Calculated properties

[PBE+D3(BJ)] rhombohedral BiSbTe3 [R3m]: enthalpy of formation = -0.18 eV/atom
[SevenNet-l3i5 (machine-learned potential)] monoclinic SnGeSi2O8 [P2/m]: enthalpy of formation = -2.03 eV/atom
[DFT (PBE)] tetragonal CoNb2O6 [P42/mnm]: enthalpy of formation = -2.20 eV/atom
[PBEsol+D3] orthorhombic In2BP2As [Imm2]: enthalpy of formation = -0.10 eV/atom
[DFT (r2SCAN)] rhombohedral Hf4CN3 [R-3m]: enthalpy of formation = -1.82 eV/atom
[PET-OMat-S (machine-learned potential)] trigonal PbSi5C3Ge3 [P3m1]: enthalpy of formation = 0.46 eV/atom
[rev-vdW-DF2] MgSn5O6 [P4mm]: enthalpy of formation = -1.61 eV/atom
[DFT (r2SCAN)] orthorhombic PbSi3C2Ge2 [Pmm2] (remark: doubtful: it includes the strain energy of another functional's geometry): enthalpy of formation = 0.39 eV/atom